| Compound | Case | Functional | Remark | Result |
|---|---|---|---|---|
| an O vacancy with added 2 H near the interface of amorphous Al2O3 on amorphous InGaZn4O7 | 0.7 Å into the amorphous Al2O3 from interface 1 | HISS | one site in one model; one charge is only metastable; the passivant doesn't stay bonded at the defect; includes a wider rearrangement of the stack; the same calculation in HSE06 missed its lab check | Et − Ev (+4/+3), a-InGaZn4O7 4.99 eV |
| O vacancy with added H near the amorphous HfO2/amorphous InGaZn4O7 interface | 5.4 Å from interface 1 on the amorphous HfO2 side | TASK | one site in one model; one charge is only metastable; the passivant doesn't stay bonded at the defect; the defect moves or rebonds away from this site; the same calculation in HSE06 missed its lab check | Et − Ev (+3/+1), a-InGaZn4O7 2.96 eV |